First-principles data

[PBEsol] PtGdSi, (110) film, ca. 7 Å thick, outermost platinum exchanged for gold: work function Φ = 3.9 eV
[PBEsol] Fe4NbB2(100) (space group Cmmm, #65), 6.7 Å thin film: work function Φ = 4.7 eV
[PBEsol] CoRu3WSi5(110) (space group P4mm, #99), 4.1 Å thin film: work function Φ = 4.9 eV
[HSE06] NbHf3VC5(010) (space group Imm2, #44), 4.5 Å thin film: work function Φ = 3.1 eV
[optPBE-vdW] Zr3SiO(100) (space group Cmcm, #63), 7.0 Å thin film: work function Φ = 3.4 eV
[HSE06] Sn2Rh2Sr(100) (space group I4/mmm, #139), 4.4 Å thin film: work function Φ = 4.0 eV
[HSE06] AlCo6Fe5(001) (space group Immm, #71), 6.0 Å thin film: work function Φ = 5.0 eV
[vdW-DF-C09] Pt2IrNb3(110) (space group P4/mmm, #123), 7.9 Å thin film: work function Φ = 4.2 eV